Computed values

Compound  Space group  System  Theory  Remark  Result
baddeleyite (zirconium oxide)  -  gallium–tantalum defect pair (Ga_Zr–Ta_Zr), charge +1, spin 1/2, about C1 symmetry, nucleus: O with 1 Ga at 2.15 Å and 2 Zr at 2.27 to 2.30 Å, with the most spin  DD-PBE0 on HSE06 geometries  a lower, rearranged state exists  ¹⁷O Fermi contact term -45.1 MHz; electron–nuclear dipolar coupling constant T for ¹⁷O (A∥ = A_iso + 2T) -127 MHz; ¹⁷O nuclear quadrupole coupling e²Qq/h -14.2 MHz; integrated spin magnetization in the atom's Voronoi volume 0.871 electrons
monoclinic hafnium dioxide  P21/c, No. 14  tin–copper defect pair (Sn_Hf–Cu_i), charge 0, spin 1/2, about C1 symmetry, nucleus: O with 2 Hf at 2.02 to 2.12 Å and 1 Sn at 2.17 Å, 2.17 Å from the atom with the most spin  r2SCAN on HSE06 geometries  this charge is never the stable one; in a test radical the isotropic part was over 25% off the all-electron value  ¹⁷O Fermi contact term -89.6 MHz; electron–nuclear dipolar coupling constant T for ¹⁷O (A∥ = A_iso + 2T) -12.6 MHz
alpha-aluminium oxide  R-3c, No. 167  hafnium–nitrogen defect pair (Hf_Al–N_O), charge +1, spin 1/2, about C1 symmetry, nucleus: O with 4 Al at 1.86 to 1.98 Å, 2.66 Å from the atom with the most spin  DD-PBE0 on HSE06 geometries  -  ¹⁷O Fermi contact term -3.75 MHz; electron–nuclear dipolar coupling constant T for ¹⁷O (A∥ = A_iso + 2T) -3.30 MHz; ¹⁷O nuclear quadrupole coupling e²Qq/h 2.54 MHz; integrated spin magnetization in the atom's Voronoi volume 0.016 electrons
rocksalt magnesia  -  gallium–titanium defect pair (Ga_Mg–Ti_Mg), charge -1, spin 1, about C2v symmetry, nucleus: O with 5 Mg at 2.08 to 2.12 Å and 1 Ti at 2.28 Å, 2.28 Å from the atom with the most spin, mean of 2 alike  HSE  -  ¹⁷O Fermi contact term 1.00 MHz; electron–nuclear dipolar coupling constant T for ¹⁷O (A∥ = A_iso + 2T) -1.00 MHz; ¹⁷O nuclear quadrupole coupling e²Qq/h -0.47 MHz; η_EFG 0.01; integrated spin magnetization in the atom's Voronoi volume 0.019 electrons
HfZrO4  Pc  Al on Hf's site next to N on O's site, polar orthorhombic phase, Hf and Zr in alternate (001) planes, charge +1, spin 1/2, on the O site with 2 Hf and 1 Zr at a mean 2.11 Å, about C1 symmetry, nucleus: O with 1 Al at 1.92 Å and 2 Zr at 2.05 to 2.14 Å, 2.66 Å from the atom with the most spin  DD-PBE0 on HSE06 geometries  -  ¹⁷O Fermi contact term -5.41 MHz; electron–nuclear dipolar coupling constant T for ¹⁷O (A∥ = A_iso + 2T) -3.31 MHz; ¹⁷O nuclear quadrupole coupling e²Qq/h 1.69 MHz; integrated spin magnetization in the atom's Voronoi volume 0.019 electrons